Simulation summary

Within vdW-DF-cx, V2Mo3 (R-3m, #166) is found to have a DOS within ~0.2 eV of EF of 0.613 states/eV per atom. antiperovskite La3InO (P = 1 GPa) was studied in PBEsol, where its DOS within ~0.2 eV of EF equals 0.615 states/eV per atom.